DFT results

formula & space group & method & remark & result \\
\hline
Ba2InO3F & P4/nmm & r2SCAN+rVV10 & - & net magnetic moment 0.00 μB per atom \\
AgHg2GaTe4(001) surface & I-42m, no. 121 & RPBE & relaxed again to a volume 10% larger than its try's & adsorption energy of H by RPBE 1.14 eV \\